DFT results

monoclinic HfO2 (P21/c), Na on Hf's site, net spin 1 μB at charge -2 and 0 μB at charge -3 by DD-r2SCAN (remark: one charge is never the lowest (negative U); the carrier changes its orbital on the way; such barriers missed their lab check, and real ones can be far lower) → classical capture barrier from the configuration-coordinate curves (electron capture at charge -2) 1.27 eV, Marcus capture barrier (electron capture at charge -2) 1.76 eV
bixbyite In2O3 (Ia-3), S on O's site, net spin 0 μB at charge +2 and 1 μB at charge +1 by DFT-HSE06 (remark: one charge is never the lowest (negative U); the host also self-traps holes; such barriers missed their lab check, and real ones can be far lower) → classical capture barrier from the configuration-coordinate curves (hole capture at charge +1) 0.02 eV
wurtzite GaN, substitutional Cu on the Ga site, total spin moment of 3 μB in the +1 charge state and 2 μB in the 0 charge state by DD-r2SCAN (remark: such barriers missed their lab check, and real ones can be far lower) → classical capture barrier from the configuration-coordinate curves (hole capture at charge 0) 0.02 eV, Marcus capture barrier (hole capture at charge 0) 0.02 eV
β-Ga2O3, C interstitial, total spin moment of 0 μB in the +4 charge state and 1 μB in the +3 charge state by DFT-r2SCAN (remark: one charge is never the lowest (negative U); from an extrapolated curve; such barriers missed their lab check, and real ones can be far lower) → classical capture barrier from the configuration-coordinate curves (electron capture at charge +4) 0.05 eV, Marcus capture barrier (electron capture at charge +4) 0.06 eV
beta-Si3N4 (P63/m), Rh on Si's site, net spin 1 μB at charge -2 and 0 μB at charge -3, in a metastable form at charge -2 by HISS (remark: one charge is never the lowest (negative U); the spin is unsure; a lower electronic state was found; the carrier changes its orbital on the way; one vibration describes it poorly; such barriers missed their lab check, and real ones can be far lower) → classical capture barrier from the configuration-coordinate curves (electron capture at charge -2) 0.04 eV, Marcus capture barrier (electron capture at charge -2) 0.01 eV, Marcus capture barrier (hole capture at charge -3) 2.14 eV
diamond-cubic Ge (Fd-3m), Co on Ge's site, net spin 2 μB at charge -1 and 3 μB at charge -2 by DD-r2SCAN (remark: depends on the cell's size; this level is far from its measurements; from an extrapolated curve; such barriers missed their lab check, and real ones can be far lower) → classical capture barrier from the configuration-coordinate curves (hole capture at charge -2) 1.04 eV
InGaZnO4 (No. 10), O vacancy defect, with an ordered cation distribution, O site with local environment 3 In + 1 Zn, mean neighbour distance 2.12 Å, net spin moment 1 μB when the charge is +1 and 0 μB when it is 0, in a metastable geometry when it is 0 by DFT-r2SCAN (remark: one charge is never the lowest (negative U); one vibration describes it poorly; from an extrapolated curve; such barriers missed their lab check, and real ones can be far lower) → classical capture barrier from the configuration-coordinate curves (hole capture at charge 0) 0.05 eV
α-quartz SiO2 (No. 154), native Si interstitial, net magnetization 0 μB (q = +4), 1 μB (q = +3), metastable geometry for q = +4 by DD-r2SCAN (remark: one charge is never the lowest (negative U); an unsure charge correction; one vibration describes it poorly; such barriers missed their lab check, and real ones can be far lower) → classical capture barrier from the configuration-coordinate curves (hole capture at charge +3) 0.03 eV, Marcus capture barrier (hole capture at charge +3) 0.01 eV
diamond cubic Si (Fd-3m), S on Si's site next to interstitial Cl, net spin 0 μB at charge +1 and 1 μB at charge 0 by DFT-HSE06 (remark: it has rearranged away from the named sites; one vibration describes it poorly; from an extrapolated curve; such barriers missed their lab check, and real ones can be far lower) → classical capture barrier from the configuration-coordinate curves (electron capture at charge +1) 0.02 eV, Marcus capture barrier (electron capture at charge +1) 0.03 eV, Marcus capture barrier (hole capture at charge 0) 0.29 eV
alpha-Al2O3, substitutional Os on the Al site, total spin moment of 1 μB in the -2 charge state and 0 μB in the -3 charge state by DFT-HSE06 (remark: one charge is never the lowest (negative U); the carrier changes its orbital on the way; one vibration describes it poorly; such barriers missed their lab check, and real ones can be far lower) → classical capture barrier from the configuration-coordinate curves (electron capture at charge -2) 0.83 eV
ordered Hf0.5Zr0.5O2 (No. 7), substitutional Pt on the Hf site, total spin moment of 1 μB in the +1 charge state and 0 μB in the 0 charge state by HISS (remark: the host also self-traps holes; from an extrapolated curve; such barriers missed their lab check, and real ones can be far lower) → classical capture barrier from the configuration-coordinate curves (hole capture at charge 0) 0.03 eV
4H-SiC, substitutional Ta on the Si site, k configuration on the Si sublattice, M(q = 0) = 1 μ_B, M(q = -1) = 2 μ_B by DD-r2SCAN (remark: such barriers missed their lab check, and real ones can be far lower) → classical capture barrier from the configuration-coordinate curves (electron capture at charge 0) 0.01 eV, Marcus capture barrier (electron capture at charge 0) 0.01 eV
monoclinic ZrO2, substitutional Ru on the Zr site, total spin moment of 2 μB in the 0 charge state and 1 μB in the -1 charge state by HISS (remark: such barriers missed their lab check, and real ones can be far lower) → classical capture barrier from the configuration-coordinate curves (electron capture at charge 0) 1.13 eV, Marcus capture barrier (electron capture at charge 0) 1.12 eV
B4 ZnO, substitutional Mn on the Zn site, total spin moment of 4 μB in the +1 charge state and 5 μB in the 0 charge state by DFT-HSE06 (remark: the carrier changes its orbital on the way; from an extrapolated curve; such barriers missed their lab check, and real ones can be far lower) → classical capture barrier from the configuration-coordinate curves (electron capture at charge +1) 0.01 eV, classical capture barrier from the configuration-coordinate curves (hole capture at charge 0) 0.00 eV